Calculated properties

We ran rev-vdW-DF2 on adsorbed AlHF on Al/Ni-terminated NiAl(110) and found that its shortest bond from adsorbate Al to surface Ni is 2.32 Å, its shortest bond from adsorbate Al to surface Al is 2.81 Å, its shortest bond from adsorbate H to surface Ni is 1.55 Å, its Al-F bond length within the adsorbate is 1.66 Å and its Al-H bond length within the adsorbate is 1.88 Å.
When Al(CH3)2Cl/Ni(111) (clean surface) (coverage 1.20 per nm², reacted: split into AlCH3Cl (on Ni) and CH3 (on Ni), 1 Al-C bond opened) is calculated with vdW-DF2, the shortest bond from adsorbate Al to surface Ni is 2.43 Å.